Simulation summary

crystal, space group, system, method, remark, result
cubic InAl3P4, P-43m, "Hf_{In} defect, ordered alloy", DD-RSH-CAM, this method missed its lab check on levels, ZPL energy for hole capture by the 0 charge state 2.08 eV; Franck–Condon shift for hole capture at charge 0 0.13 eV; peak emission energy Eem for hole capture at charge 0 (if radiative) 1.95 eV; emission FWHM at 300 K for hole capture in charge state 0 0.19 eV
Ga3AlP4, P-43m, "Na on Ga's site, an ordered alloy", HSE06 hybrid DFT, -, ZPL of the conduction-band-to-defect transition (initial charge state -1) 1.51 eV; lattice relaxation energy for electron capture by the -1 charge state 0.29 eV; mean energy of the phonons coupled to electron capture by a center of charge -1 31 meV; lower bound on the electron–phonon coupling strength (Huang–Rhys S) for electron capture at defect charge -1 9.5; classical ΔEb for nonradiative electron capture at charge -1 1.25 eV; photoluminescence peak energy for radiative recombination of a conduction-band electron with the defect in charge state -1 1.21 eV
rhombohedral LN, R3c, Cu_{Nb} defect, HSE06 hybrid DFT, this method missed its lab check on levels, ZPL of the conduction-band-to-defect transition (initial charge state -2) 3.02 eV; lattice relaxation energy for electron capture by the -2 charge state 1.07 eV; mean energy of the phonons coupled to electron capture by a center of charge -2 82 meV; lower bound on the electron–phonon coupling strength (Huang–Rhys S) for electron capture at defect charge -2 13.1; classical ΔEb for nonradiative electron capture at charge -2 0.89 eV; photoluminescence peak energy for radiative recombination of a conduction-band electron with the defect in charge state -2 1.95 eV
cubic Y2O3, Ia-3, interstitial Mn, DD-RSH-CAM, a lower state may be missing; this method missed its lab check on levels, ZPL of the conduction-band-to-defect transition (initial charge state +3) 4.71 eV; lattice relaxation energy for electron capture by the +3 charge state 2.10 eV; photoluminescence peak energy for radiative recombination of a conduction-band electron with the defect in charge state +3 2.60 eV; full width at half maximum of the emission band at 300 K for electron capture at charge +3 0.95 eV